Simulation summary

[r²SCAN] monoclinic ordered Ga₀.₇₅Al₀.₂₅P₀.₂₅As₀.₇₅ [Cm], +0.8% (010) biaxial strain: longest distance from As to its first shell of neighbours = 2.484 Å, strain normal to the (010) plane = -0.410 %
[r²SCAN+D3(BJ)] LiOH [P4/nmm]: hole mass (harmonic mean over directions) = 1.838 m_e